Relaxed structures from a DFT study of Ca on Ga's site at the threading mixed (a+c) dislocation in GaN (P63mc)

They can include metastable forms and reference structures, such as a clean host or a free molecule. Learned potentials proposed many of the starting structures, and made any amorphous part.

The defect in the dipole's cell (CaGa335N336, charge -1), relaxed in r2SCAN:
672
Lattice="19.2073 -19.3712 2.4399 18.9034 19.3712 -3.2153 0 0 10.3674" pbc="T T T"
N 16.952 11.992 -1.87
N 21.707 9.214 -1.771
N 20.168 11.982 -1.758
N 23.334 11.995 -1.792
N 15.479 14.84 -1.82
N 18.728 14.765 -1.665
Ga 13.676 10.168 -1.554
N 21.92 14.762 -1.639
Ga 28.05 7.435 -1.502
N 17.457 17.567 -1.456
Ga 26.45 10.158 -1.366
N 20.629 17.536 -1.441
Ga 16.891 10.118 -1.276
Ga 15.337 12.948 -1.323
Ga 24.913 7.424 -1.192
Ga 23.298 10.158 -1.175
Ga 24.936 12.914 -1.184
Ga 26.611 4.714 -1.11
Ga 18.546 7.35 -1.137
Ga 21.756 7.387 -1.079
Ga 20.113 10.132 -1.147
Ga 18.572 12.897 -1.132
Ga 21.772 12.907 -1.09
Ga 17.154 15.697 -1.01
Ga 20.333 4.613 -0.905
Ga 23.507 4.646 -0.927
Ga 20.357 15.673 -0.945
Ga 28.578 2.083 -0.781
Ga 35.308 1.008 -0.665
Ga 25.458 1.91 -0.685
Ga 19.081 18.457 -0.727
Ga 32.188 1.287 -0.633
Ga 19.142 1.823 -0.615
Ga 22.302 1.866 -0.621
Ga 30.314 -0.514 -0.495
Ga 21.062 -0.926 -0.286
Ga 24.223 -0.89 -0.312
Ga 27.364 -0.814 -0.328
N 7.083 4.642 -0.284
N 32.494 4.769 -0.153
Ga 12.849 0.536 -0.121
N 10.354 4.575 -0.113
N 8.864 7.397 -0.065
Ga 26.215 -3.632 0.03
Ga 9.88 0.839 0.031
Ga 3.561 0.922 0.04
Ga 6.729 0.912 0.035
Ga 34.132 3.815 -0.023
N 31.303 -4.393 0.11
N 10.524 10.207 0.097
Ga 29.488 -3.546 0.242
N 12.118 7.324 0.219
Ga 16.794 -3.799 0.323
Ga 5.444 3.697 0.256
Ga 8.654 3.664 0.329
N 29.525 4.781 0.301
N 13.713 4.408 0.403
N 27.966 7.472 0.438
N 13.72 10.179 0.419
Ga 7.212 6.47 0.45
Ga 11.926 3.574 0.558
Ga 10.428 6.413 0.638
N 15.326 7.282 0.592
N 26.399 10.185 0.578
N 15.373 12.962 0.644
Ga 31.272 -6.284 0.72
N 12.199 -4.77 0.728
N 16.915 10.12 0.689
Ga 15.398 -6.588 0.835
Ga 31.134 4.067 0.85
N 26.572 4.691 0.832
N 18.562 7.329 0.826
N 24.884 7.419 0.755
N 20.112 10.132 0.81
N 23.274 10.167 0.775
N 18.572 12.909 0.827
N 24.891 12.947 0.765
N 10.633 -7.427 0.887
N 17.127 4.504 0.933
Ga 29.594 6.6 0.883
N 21.755 7.374 0.875
Ga 12.081 9.206 0.864
N 21.747 12.927 0.864
N 17.135 15.713 0.949
N 33.482 -1.657 0.989
N 23.513 4.622 1.024
Ga 13.671 6.288 1.017
N 20.323 15.701 1.012
N 20.358 4.581 1.055
Ga 28.014 9.272 1.066
Ga 13.691 12.058 1.067
N 7.546 -7.388 1.239
Ga 13.843 -4.069 1.188
Ga 33.13 -3.533 1.239
N 28.63 2.001 1.172
Ga 15.273 9.174 1.188
N 19.045 18.491 1.226
Ga 12.272 -6.586 1.336
N 9.22 -4.662 1.268
N 35.35 1.031 1.294
N 32.219 1.349 1.312
N 19.168 1.779 1.345
N 22.33 1.833 1.336
N 25.488 1.872 1.274
Ga 26.497 6.533 1.327
Ga 24.876 9.25 1.347
Ga 16.931 11.979 1.346
N 30.293 -0.549 1.434
N 16.012 1.634 1.36
Ga 28.171 3.832 1.425
Ga 16.949 6.4 1.407
Ga 18.507 9.198 1.405
Ga 23.337 11.992 1.442
Ga 15.447 14.796 1.392
Ga 10.684 -9.234 1.504
N 6.156 -4.607 1.495
Ga 23.368 6.479 1.528
Ga 21.715 9.224 1.459
Ga 20.156 11.974 1.468
N 11.201 -1.986 1.566
N 24.246 -0.927 1.643
N 27.377 -0.862 1.622
Ga 15.61 3.506 1.596
Ga 20.187 6.45 1.555
Ga 18.703 14.738 1.556
Ga 21.9 14.746 1.59
N 8.056 -1.848 1.683
N 14.767 -1.363 1.711
N 17.907 -1.059 1.73
N 21.085 -0.966 1.671
Ga 35.143 -0.853 1.718
Ga 25.128 3.731 1.697
Ga 9.158 -6.502 1.782
N 4.894 -1.832 1.754
N 12.833 0.566 1.808
Ga 18.81 3.651 1.752
Ga 21.994 3.697 1.779
Ga 17.433 17.522 1.766
Ga 20.6 17.513 1.787
Ga 10.827 -3.824 1.851
Ga 32.114 -0.58 1.876
N 34.174 3.86 1.89
N 19.877 -3.749 2.027
N 23.037 -3.713 1.952
N 26.245 -3.677 1.992
N 3.593 0.943 1.995
N 6.756 0.94 1.99
N 9.896 0.881 1.983
Ga 27.147 1.026 1.998
Ga 30.331 1.427 2.028
N 23.073 -14.721 2.115
Ga 7.762 -3.707 2.134
Ga 17.672 0.828 2.112
Ga 20.808 0.909 2.088
Ga 23.97 0.949 2.057
Ga 33.84 1.999 2.121
N 19.9 -14.711 2.176
N 24.832 -11.966 2.248
N 21.626 -6.486 2.193
N 24.82 -6.459 2.175
N 29.518 -3.569 2.193
N 5.475 3.72 2.213
N 21.634 -11.975 2.262
N 23.274 -9.222 2.26
N 26.49 -9.197 2.32
N 28.059 -6.4 2.326
N 16.772 -3.881 2.26
Ga 4.626 -3.692 2.251
Ga 14.654 0.575 2.256
N 8.688 3.698 2.291
N 16.73 -14.655 2.351
N 18.472 -11.963 2.419
N 20.096 -9.243 2.358
N 18.476 -6.534 2.377
Ga 19.56 -1.884 2.447
Ga 22.722 -1.84 2.393
Ga 25.887 -1.793 2.389
Ga 29.054 -1.672 2.367
Ga 12.882 -1.409 2.411
Ga 9.705 -1.005 2.386
Ga 6.518 -0.93 2.448
N 7.236 6.489 2.41
Ga 19.593 -18.442 2.502
Ga 16.394 -2.036 2.539
Ga 3.344 -0.922 2.48
N 11.96 3.594 2.517
N 16.938 -9.25 2.623
N 10.465 6.43 2.605
Ga 21.472 -15.68 2.711
N 31.339 -6.295 2.699
Ga 21.496 -4.622 2.696
Ga 24.674 -4.583 2.674
Ga 11.563 1.697 2.716
Ga 2.041 1.85 2.717
Ga 8.384 1.817 2.723
Ga 5.21 1.852 2.704
N 31.064 3.77 2.659
Ga 18.313 -15.662 2.8
Ga 23.224 -12.904 2.845
N 15.309 -11.933 2.756
Ga 23.241 -7.369 2.846
N 15.338 -6.555 2.775
Ga 27.932 -4.496 2.802
N 29.529 6.551 2.821
N 12.116 9.197 2.837
Ga 20.059 -12.912 2.929
Ga 21.698 -10.15 2.935
Ga 24.877 -10.124 2.91
Ga 26.445 -7.325 2.902
Ga 18.391 -4.682 2.864
Ga 7.102 4.615 2.937
Ga 32.678 4.718 2.91
Ga 28.086 -10.112 3.035
N 13.78 -9.233 3.011
Ga 20.09 -7.409 2.953
N 13.724 -3.775 3.005
N 13.734 6.297 2.995
N 27.962 9.248 3.008
N 13.714 12.064 3.041
Ga 16.918 -12.877 3.149
Ga 18.55 -10.161 3.115
Ga 29.679 -7.271 3.137
Ga 10.36 4.531 3.099
N 12.182 -11.881 3.21
Ga 16.967 -7.437 3.238
N 33.114 -3.541 3.19
Ga 8.852 7.381 3.151
N 15.305 9.17 3.16
N 12.21 -6.524 3.276
Ga 15.316 -4.719 3.332
Ga 31.352 -4.421 3.347
N 26.441 6.489 3.272
N 24.847 9.233 3.294
Ga 10.489 10.197 3.309
N 16.953 11.988 3.314
Ga 15.405 -10.145 3.445
N 10.623 -9.197 3.445
N 28.081 3.739 3.36
N 16.976 6.378 3.374
Ga 12.079 7.3 3.428
N 18.522 9.192 3.367
N 21.708 9.212 3.412
N 20.171 11.977 3.425
N 23.335 11.994 3.392
N 15.479 14.832 3.364
N 15.538 3.519 3.531
Ga 29.672 4.764 3.537
N 20.177 6.425 3.512
N 23.333 6.447 3.479
N 18.735 14.75 3.518
N 21.922 14.759 3.544
Ga 13.796 -12.805 3.631
N 25.061 3.677 3.643
Ga 13.756 4.418 3.642
Ga 13.676 10.166 3.63
Ga 13.836 -7.445 3.672
N 9.098 -6.458 3.725
N 35.115 -0.834 3.668
N 18.765 3.62 3.71
N 21.942 3.654 3.733
Ga 28.039 7.452 3.689
N 17.473 17.529 3.722
N 20.634 17.529 3.743
N 10.732 -3.738 3.787
N 32.076 -0.579 3.809
Ga 15.293 7.29 3.803
Ga 26.448 10.164 3.818
Ga 12.255 -10.101 3.871
Ga 16.892 10.116 3.907
Ga 15.336 12.943 3.861
Ga 12.347 -4.728 3.973
N 20.751 0.86 4.041
N 23.901 0.893 4.011
N 27.073 0.965 3.952
N 30.273 1.332 3.964
N 33.847 2.043 4.043
Ga 18.546 7.349 4.047
Ga 24.911 7.424 3.993
Ga 20.114 10.129 4.037
Ga 23.298 10.158 4.009
Ga 24.936 12.915 4
Ga 10.702 -7.413 4.132
N 7.697 -3.658 4.08
N 17.621 0.788 4.061
Ga 17.082 4.555 4.146
Ga 26.614 4.715 4.078
Ga 21.756 7.386 4.105
Ga 18.575 12.888 4.052
Ga 21.773 12.905 4.094
N 4.577 -3.653 4.202
Ga 33.464 -1.724 4.211
N 14.617 0.549 4.189
Ga 17.16 15.675 4.174
Ga 20.358 15.668 4.239
N 22.667 -1.892 4.347
N 25.831 -1.852 4.343
N 28.968 -1.769 4.318
N 12.826 -1.328 4.347
N 9.647 -0.952 4.346
Ga 20.334 4.613 4.28
Ga 23.508 4.646 4.258
N 19.507 -1.937 4.401
N 3.298 -0.883 4.434
N 6.463 -0.884 4.403
Ga 28.582 2.084 4.402
N 19.626 -18.417 4.46
Ga 7.572 -7.387 4.479
Ga 9.251 -4.69 4.512
N 16.391 -2.112 4.489
Ga 35.35 0.949 4.534
Ga 25.457 1.909 4.504
Ga 19.082 18.447 4.453
N 21.446 -4.661 4.647
N 24.644 -4.619 4.633
Ga 32.197 1.257 4.563
Ga 15.988 1.71 4.582
Ga 19.142 1.823 4.569
Ga 22.302 1.865 4.563
N 21.505 -15.658 4.662
N 18.356 -15.633 4.747
Ga 6.149 -4.623 4.73
Ga 30.307 -0.515 4.715
N 11.501 1.781 4.675
N 2.004 1.89 4.67
N 5.172 1.892 4.659
N 8.347 1.865 4.68
N 23.238 -12.887 4.799
N 23.222 -7.384 4.801
N 18.316 -4.735 4.808
N 27.92 -4.548 4.772
Ga 11.149 -2.074 4.799
N 20.061 -12.892 4.878
N 21.688 -10.145 4.885
N 24.884 -10.12 4.867
N 20.049 -7.423 4.9
N 26.449 -7.342 4.866
Ga 8.025 -1.884 4.909
Ga 14.737 -1.284 4.948
Ga 21.062 -0.926 4.898
Ga 24.222 -0.89 4.873
Ga 27.361 -0.811 4.859
N 7.088 4.643 4.898
N 32.628 4.794 4.862
N 28.11 -10.113 5.001
Ga 4.865 -1.854 4.983
Ga 17.886 -0.997 4.952
Ga 34.252 3.746 4.96
N 16.912 -12.837 5.091
N 18.523 -10.15 5.059
N 29.714 -7.291 5.111
Ga 12.85 0.536 5.063
N 10.357 4.575 5.07
N 8.866 7.397 5.119
Ga 18.085 -17.494 5.216
N 16.903 -7.46 5.18
Ga 23.014 -3.677 5.179
Ga 26.216 -3.632 5.214
Ga 9.882 0.839 5.215
Ga 3.568 0.919 5.225
Ga 6.732 0.911 5.219
Ga 23.111 -14.748 5.342
N 15.202 -4.808 5.27
N 31.305 -4.396 5.296
Ga 19.865 -3.709 5.26
N 10.524 10.207 5.281
Ga 19.962 -14.75 5.402
N 15.359 -10.142 5.387
Ga 21.627 -6.459 5.425
Ga 24.803 -6.43 5.401
Ga 29.49 -3.545 5.431
Ga 5.452 3.697 5.439
N 12.12 7.324 5.402
Ga 21.664 -11.987 5.495
Ga 24.841 -11.975 5.473
Ga 23.279 -9.213 5.49
Ga 26.476 -9.19 5.542
Ga 28.024 -6.376 5.544
Ga 16.794 -3.799 5.506
Ga 8.658 3.664 5.512
N 29.538 4.83 5.454
Ga 16.896 -14.68 5.603
N 13.761 -12.809 5.578
Ga 20.123 -9.234 5.595
N 13.764 -7.473 5.614
Ga 18.498 -6.506 5.617
N 13.714 4.409 5.588
Ga 7.215 6.47 5.634
N 27.973 7.479 5.631
N 13.721 10.18 5.603
Ga 18.526 -11.979 5.659
Ga 11.927 3.574 5.742
N 12.195 -10.12 5.81
Ga 10.43 6.413 5.822
N 15.327 7.283 5.776
N 26.4 10.188 5.762
N 15.373 12.965 5.829
Ga 16.986 -9.26 5.859
Ga 31.272 -6.287 5.905
N 12.2 -4.77 5.911
Ga 31.188 4.122 5.881
N 24.887 7.419 5.938
N 16.915 10.121 5.873
N 24.89 12.948 5.949
Ga 15.406 -11.955 5.996
Ga 15.397 -6.587 6.02
N 26.597 4.689 6.018
N 18.563 7.33 6.01
Ga 12.081 9.207 6.048
N 20.113 10.133 5.994
N 23.274 10.168 5.959
N 18.571 12.913 6.013
N 21.747 12.928 6.047
N 10.636 -7.43 6.071
N 17.128 4.504 6.117
Ga 29.606 6.618 6.088
N 21.757 7.374 6.06
N 17.13 15.723 6.136
N 33.478 -1.67 6.172
N 20.361 4.581 6.239
N 23.522 4.622 6.209
Ga 13.672 6.289 6.201
N 20.321 15.703 6.196
Ga 13.84 -9.268 6.259
N 28.615 1.999 6.337
Ga 28.015 9.279 6.252
Ga 13.69 12.06 6.251
Ga 12.256 -11.92 6.45
N 7.546 -7.385 6.422
Ga 13.843 -4.067 6.371
Ga 33.124 -3.539 6.419
Ga 15.274 9.175 6.372
N 19.039 18.495 6.409
Ga 12.273 -6.585 6.52
N 9.222 -4.663 6.452
N 35.421 0.922 6.478
N 32.267 1.309 6.497
N 16.012 1.634 6.543
N 19.168 1.779 6.528
N 22.329 1.833 6.52
N 25.485 1.87 6.46
Ga 26.502 6.531 6.509
Ga 24.877 9.249 6.531
Ga 16.93 11.981 6.53
N 30.29 -0.535 6.623
Ga 28.216 3.835 6.613
Ga 16.95 6.4 6.591
Ga 18.508 9.199 6.589
Ga 21.715 9.225 6.643
Ga 23.337 11.993 6.626
Ga 15.443 14.8 6.576
Ga 10.687 -9.236 6.688
N 6.157 -4.607 6.678
N 11.202 -1.986 6.75
Ga 20.189 6.45 6.739
Ga 23.371 6.479 6.712
Ga 20.155 11.976 6.652
Ga 18.699 14.745 6.741
N 24.245 -0.927 6.827
N 27.372 -0.862 6.807
Ga 15.611 3.506 6.779
N 34.469 3.645 6.777
Ga 21.898 14.748 6.773
N 4.896 -1.834 6.938
N 8.057 -1.849 6.866
N 14.767 -1.363 6.894
N 17.906 -1.058 6.914
N 21.085 -0.965 6.855
Ga 35.152 -0.915 6.911
Ga 18.812 3.651 6.936
Ga 25.144 3.732 6.878
Ga 9.16 -6.503 6.966
Ga 10.828 -3.824 7.035
N 12.833 0.566 6.992
Ga 21.999 3.698 6.963
Ga 17.424 17.541 6.955
Ga 20.596 17.517 6.969
N 23.037 -3.712 7.136
Ga 32.097 -0.571 7.065
N 18.051 -17.451 7.171
N 19.878 -3.748 7.211
N 26.245 -3.678 7.176
N 3.601 0.94 7.179
N 6.76 0.938 7.173
N 9.898 0.881 7.167
Ga 23.97 0.949 7.24
Ga 27.159 1.031 7.176
Ga 30.39 1.631 7.243
Ga 33.926 1.937 7.231
N 19.931 -14.712 7.349
N 23.087 -14.719 7.295
Ga 7.763 -3.708 7.317
Ga 17.672 0.828 7.296
Ga 20.808 0.91 7.271
N 21.642 -11.973 7.445
N 24.836 -11.965 7.431
N 23.276 -9.221 7.443
N 21.628 -6.484 7.376
N 24.82 -6.459 7.359
N 16.772 -3.881 7.443
Ga 4.627 -3.692 7.434
N 29.519 -3.569 7.381
Ga 14.654 0.575 7.439
N 5.488 3.719 7.397
N 16.848 -14.62 7.515
N 20.101 -9.239 7.541
N 26.491 -9.196 7.503
N 28.059 -6.4 7.509
Ga 29.06 -1.659 7.543
N 8.693 3.698 7.475
N 18.488 -11.955 7.605
N 18.479 -6.531 7.56
Ga 19.56 -1.883 7.631
Ga 22.721 -1.84 7.576
Ga 25.886 -1.792 7.572
Ga 12.882 -1.409 7.595
Ga 9.705 -1.005 7.57
Ga 6.519 -0.931 7.631
N 30.898 3.588 7.627
N 7.239 6.489 7.594
Ga 19.608 -18.448 7.689
Ga 16.394 -2.035 7.722
Ga 3.345 -0.924 7.663
N 11.963 3.594 7.701
N 16.944 -9.243 7.801
N 10.467 6.43 7.789
Ga 21.492 -15.68 7.892
N 15.353 -11.913 7.933
N 31.339 -6.294 7.883
Ga 21.496 -4.621 7.879
Ga 24.674 -4.583 7.857
Ga 11.564 1.697 7.9
Ga 2.048 1.849 7.899
Ga 8.386 1.817 7.906
Ga 5.214 1.851 7.887
Ga 18.366 -15.664 8.004
Ga 23.23 -12.904 8.029
Ga 23.241 -7.369 8.03
N 15.338 -6.555 7.959
Ga 18.392 -4.68 8.047
Ga 27.932 -4.495 7.985
N 29.554 6.515 8.029
N 12.117 9.198 8.021
Ga 20.07 -12.913 8.11
Ga 21.701 -10.149 8.118
Ga 24.879 -10.123 8.093
Ga 20.092 -7.406 8.137
Ga 26.446 -7.325 8.086
Ca 32.859 4.517 8.066
Ga 7.109 4.615 8.121
Ga 28.087 -10.111 8.218
N 13.785 -9.236 8.2
N 13.724 -3.775 8.188
N 13.734 6.297 8.179
N 27.965 9.238 8.193
N 13.715 12.067 8.225
Ga 18.556 -10.156 8.297
Ga 29.679 -7.271 8.321
Ga 10.363 4.531 8.283
Ga 8.854 7.382 8.335
N 15.305 9.171 8.344
Ga 16.945 -12.877 8.351
N 12.182 -11.881 8.375
Ga 16.971 -7.433 8.421
N 33.11 -3.538 8.375
N 12.211 -6.523 8.46
Ga 15.316 -4.719 8.516
Ga 31.345 -4.416 8.527
N 26.441 6.487 8.453
N 24.846 9.233 8.478
Ga 10.49 10.198 8.493
Ga 15.42 -10.132 8.638
N 10.629 -9.199 8.628
N 28.073 3.736 8.557
N 16.976 6.379 8.557
Ga 12.08 7.301 8.612
N 18.522 9.194 8.55
N 15.538 3.52 8.714
Ga 29.718 4.699 8.714
N 20.176 6.426 8.696
N 23.334 6.448 8.663
Ga 13.835 -12.764 8.789
N 25.058 3.676 8.824
Ga 13.756 4.418 8.825
Ga 13.836 -7.445 8.858
N 9.098 -6.459 8.908
N 35.101 -0.814 8.867
N 18.764 3.621 8.894
N 21.941 3.654 8.916
N 10.732 -3.738 8.97
N 32.082 -0.561 9.003
Ga 15.294 7.291 8.986
Ga 12.26 -10.108 9.065
N 27.076 0.963 9.14
Ga 12.347 -4.727 9.157
N 17.621 0.788 9.245
N 20.751 0.86 9.224
N 23.901 0.893 9.196
N 30.27 1.334 9.171
N 33.81 2.151 9.217
Ga 10.704 -7.414 9.315
N 7.696 -3.658 9.264
Ga 17.082 4.555 9.33
N 4.576 -3.652 9.386
Ga 33.459 -1.721 9.393
N 14.616 0.549 9.373
N 22.667 -1.892 9.531
N 25.832 -1.853 9.527
N 28.973 -1.77 9.501
N 12.825 -1.328 9.531
N 9.646 -0.952 9.53
N 19.647 -18.43 9.643
N 19.507 -1.936 9.585
N 3.295 -0.881 9.618
N 6.461 -0.884 9.587
Ga 7.572 -7.385 9.663
Ga 9.25 -4.69 9.695
N 16.391 -2.112 9.673
N 21.538 -15.661 9.845
N 21.446 -4.661 9.831
N 24.643 -4.619 9.817
Ga 15.988 1.71 9.766
N 5.168 1.892 9.842
N 18.452 -15.648 9.944
Ga 6.148 -4.622 9.914
N 11.5 1.781 9.858
N 1.994 1.892 9.854
N 8.345 1.865 9.863
N 23.244 -12.886 9.984
N 23.223 -7.383 9.984
N 26.449 -7.342 10.049
N 18.317 -4.733 9.992
N 27.918 -4.549 9.955
Ga 11.149 -2.073 9.983
N 20.073 -12.89 10.061
N 21.691 -10.143 10.069
N 24.886 -10.119 10.051
N 20.049 -7.424 10.084
Ga 8.023 -1.883 10.093
Ga 14.736 -1.284 10.132
Ga 17.886 -0.997 10.136
N 18.526 -10.155 10.242
N 28.111 -10.112 10.184
Ga 4.862 -1.853 10.166
N 16.919 -12.866 10.295
N 29.714 -7.29 10.294
Ga 18.097 -17.503 10.386
N 16.909 -7.455 10.364
Ga 19.866 -3.708 10.443
Ga 23.014 -3.677 10.363
Ga 23.128 -14.748 10.527
N 15.202 -4.808 10.453
Ga 20.006 -14.746 10.595
N 15.379 -10.126 10.576
Ga 21.627 -6.46 10.609
Ga 24.804 -6.43 10.585
Ga 16.931 -14.736 10.748
N 13.753 -12.71 10.68
Ga 21.669 -11.984 10.678
Ga 24.845 -11.974 10.657
Ga 23.281 -9.211 10.674
Ga 26.477 -9.189 10.725
Ga 28.024 -6.376 10.728
Ga 18.529 -11.986 10.841
Ga 20.125 -9.236 10.778
N 13.764 -7.473 10.797
Ga 18.501 -6.503 10.801
N 12.183 -10.114 11.003
Ga 16.997 -9.253 11.048
Ga 15.389 -11.953 11.168
Ga 13.84 -9.273 11.436
Ga 12.286 -11.931 11.628
N 18.035 -17.447 12.346
